First-principles data

Crystal	Space group	System	Method	Remark	Result
rhombohedral In7P2As3Sb2	R3m	ε_[0001] = +1%, uniaxial	r²SCAN	-	volume per atom 29.7 Å³ per atom
tetragonal TaBAsO	P4/nmm	-	HSE06	doubtful: it includes the strain energy of another functional's geometry	ΔEf -0.19 eV atom⁻¹
trigonal Fe6CN2	P-31m	under 15 GPa pressure	SOGGA	-	volume per atom 8.5 Å³ per atom
orthorhombic Zr2CrMnCo2 intermetallic	Cmcm	(100) plane strained biaxially by +3%, remaining dimensions unchanged	HSE06	doubtful: it relaxed to a cell whose proportions differ from the given one's by over 8%	calculated energy band gap 0.00 eV
trigonal Li3AgLu4Te8 (lithium silver lutetium telluride)	P-3m1	-	PET-OMat-S (machine-learned potential)	-	volume per atom 27.9 Å³ per atom
tetragonal BaCaMnCoO5	I4/mmm	ε_[001] = +1%, uniaxial	r²SCAN	-	average strain perpendicular to the loading direction -0.015 %
trigonal GaAl2P3 (gallium aluminum phosphide)	P3m1	ε_[0001] = +1.6%, uniaxial	PBEsol+D3(BJ)	-	frequency of the lowest Γ-point optical mode (negative values denote imaginary frequencies) 78.52 cm⁻¹
cubic MnRuZnGa intermetallic	F-43m	noncollinear tetrahedral spin configuration	optB86b-vdW	-	density of states N(E) averaged over approximately EF ± 0.4 eV 0.779 states/eV per atom; maximum atom-resolved spin moment 2.803 μB; energy relative to the ferromagnetically initialized state 199.6 meV per Mn atom